r2SCAN+U gives Fe11O16 (space group Imma) a largest site-resolved magnetic moment of 3.96 Bohr magnetons, a μ_0M_s of 0.00 T and an energy change from FM to the most stable non-FM ordering of -254 meV per magnetic atom.
DFT (r2SCAN) predicts that Fe4Rh3Ir9 (space group P4/mmm) has a largest site-resolved magnetic moment of 3.23 Bohr magnetons, a μ_0M_s of 0.00 T, an abs(P(E_F)) of 0.00 % and an energy change from FM to the most stable non-FM ordering of -15 meV per magnetic atom.
r2SCAN+U gives SrLa₃Ni₂O₈ (space group Amm2) (remark: the magnetic order is undecided) a largest site-resolved magnetic moment of 1.53 Bohr magnetons, a μ_0M_s of 0.19 T and an energy change from FM to the most stable non-FM ordering of 0.0 meV per magnetic atom.
DFT (r2SCAN) gives GdZn3O4 (space group P-1) a largest site-resolved magnetic moment of 6.87 Bohr magnetons, a μ_0M_s of 0.00 T and an energy change from FM to the most stable non-FM ordering of -4 meV per magnetic atom.
r2SCAN+U gives FeScTaO5 (space group P4/nmm) a largest site-resolved magnetic moment of 3.35 Bohr magnetons, a μ_0M_s of 0.00 T and an energy change from FM to the most stable non-FM ordering of -3 meV per magnetic atom.
DFT (r2SCAN) predicts that TiF₂ (space group P4₂/mnm) has a largest site-resolved magnetic moment of 1.35 Bohr magnetons, a μ_0M_s of 0.00 T and an energy change from FM to the most stable non-FM ordering of -5 meV per magnetic atom.
DFT (r2SCAN) gives U₂IrZn₃ (space group P6₃/mmc) a largest site-resolved magnetic moment of 2.32 Bohr magnetons, a μ_0M_s of 0.00 T, an abs(P(E_F)) of 0.00 % and an energy change from FM to the most stable non-FM ordering of -25 meV per magnetic atom.
r2SCAN+U predicts that Zn₇Mo₆O₂₄ (space group P-1) has a largest site-resolved magnetic moment of 0.43 Bohr magnetons, a μ_0M_s of 0.00 T and an energy change from FM to the most stable non-FM ordering of -7 meV per magnetic atom.
r2SCAN+rVV10 gives Ag₂InSbO₆ (space group Cccm) (remark: the magnetic order is undecided) a largest site-resolved magnetic moment of 0.17 Bohr magnetons, a μ_0M_s of 0.00 T, an abs(P(E_F)) of 88 % and an energy change from FM to the most stable non-FM ordering of 1 meV per magnetic atom.
DFT (r2SCAN) predicts that Sc₂MgFe (space group I4/mmm) has a largest site-resolved magnetic moment of 2.73 Bohr magnetons, a μ_0M_s of 0.20 T, an abs(P(E_F)) of 3 % and an energy change from FM to the most stable non-FM ordering of 19 meV per magnetic atom.
r2SCAN+U predicts that CuMnTeO4F2 (space group Pna21) has a largest site-resolved magnetic moment of 4.15 Bohr magnetons, a μ_0M_s of 0.43 T and an energy change from FM to the most stable non-FM ordering of -46 meV per magnetic atom.
r2SCAN+rVV10 gives Be4SnS4 (space group I4/m) a largest site-resolved magnetic moment of 0.33 Bohr magnetons, a μ_0M_s of 0.00 T, an abs(P(E_F)) of 0.00 % and an energy change from FM to the most stable non-FM ordering of -23 meV per magnetic atom.